First-principles data

| compound | symmetry | case | functional | remark | result |
|---|---|---|---|---|---|
| amorphous In-Ga-Zn-O (In:Ga:Zn = 2:3:1) | - | O atom (bonded to 2 In and 1 Ga; 2.87 Å from the defect) at an O vacancy (charge +2; the missing O was bonded to 1 In, 2 Ga and 1 Zn; nearest metals Zn at 2.2 Å, Ga at 2.3 Å, Ga at 2.3 Å, In at 2.5 Å and Ga at 3.3 Å) | DFT-r2SCAN | not checked against measurements; a learned potential made the glass; includes a lasting rearrangement of the glass; without the cell's charged background, about 0.2 eV higher per unit of positive charge; with the core hole its sign may differ | O 1s BE shift (initial state only) vs. mean O BE of the defect-free film -0.12 eV; initial-state chemical shift of the O 1s XPS binding energy from the same atom's defect-free value 0.33 eV |
| peracetic acid-mediated oxidation of the Si–H bond of SiH(GeH3)2-H (a molecular model of SiGe) in water | - | extra explicit H2O: 3, etchant: 1 mol/L, mechanism: one-step oxidation | ωB97M-V/C-PCM//B3LYP-D4 | this method missed its lab check | log10 of the per-bond transition state theory rate in s⁻¹ at 25 °C in 1 M etchant -14.0 |
| zinc-blende SiGe | - | P incorporated on the Si sublattice next to P incorporated on the Ge sublattice, an ordered alloy, charge +1, C3v symmetry, atom: the defect's P nearest to Ge, with 3 Ge and 1 P as neighbours | DFT-r2SCAN | - | Einstein frequency along the stiffest axis (all other atoms fixed) 317 cm⁻¹; ν̃_E (intermediate-stiffness axis, all other atoms fixed) 317 cm⁻¹; single-atom vibrational frequency in the softest direction with all other atoms frozen 211 cm⁻¹ |
| monoclinic ZrO2 | - | N incorporated on the O sublattice, 3-coordinate O site, mean O–Zr bond length 2.09 Å, spin-only moments 0 μB (charge +3) and 1 μB (charge +2), charge +3 in a higher-lying local minimum | DFT-r2SCAN | one charge is never the lowest (negative U); a lower electronic state was found; the host also self-traps holes; such energies were too low in their lab check | optical ionization energy (vertical) for hole detrapping from charge +3 1.19 eV |
| Si diffusion along the Σ11 (113)[1-10] symmetric tilt grain boundary in fcc Ir | - | - | DFT-r2SCAN | this method missed its lab check | diffusion activation energy along [1-10], including any defect formation 2.70 eV; diffusion activation energy along [33-2], including any defect formation 3.22 eV; activation energy in the easiest direction minus the bulk value -0.51 eV; activation energy in the easiest direction minus the bulk value, plus the segregation energy -1.05 eV |
| first transition state for cleavage of the W–O bond in the WO3 cluster model WO2(OH)-OWO2OH by HF2⁻ in aqueous solution | - | 1 further explicit water, etchant at 1 mol/L, a path on which the metal first binds the new group; at this point: W-F forms and H transfer | ωB97M-V/SMD//B3LYP-D4 | the vibrations don't confirm a saddle | WBI of the W–O bond to the leaving group 0.65; q_IAO(central W) 2.07 e; IAO charge q(O) of the leaving atom -0.83 e; Wiberg bond index of the forming W–F bond 0.07 |
| HfSiO4 | I41/amd | P on Si's site next to Ti on Hf's site, charge +1, C2v symmetry | PBEsol at r²SCAN's lattice | - | interatomic distance d_P–O from the defect P, averaged over 4 adjacent O atoms 1.551 angstrom |
| a Si vacancy with added H near the interface of pseudomorphic Si0.75Ge0.25 on Si(001) | - | 3.4 Å into the Si0.75Ge0.25 from interface 1 | HISS | one site in one model; one charge is only metastable; the same calculation in HSE06 missed its lab check | Et − Ev (-1/-2), Si0.75Ge0.25 1.38 eV |